| compound | method | ΔS of reaction at 1 bar and 298 K [J/(mol K)] | zero-point energy correction to the reaction enthalpy [kJ mol⁻¹] |
|---|---|---|---|
| the gas-phase abstraction SiH(CH3)3 + F → Si(CH3)3 + HF | ωB97X-D3(BJ) | 20.9 | 0.1 |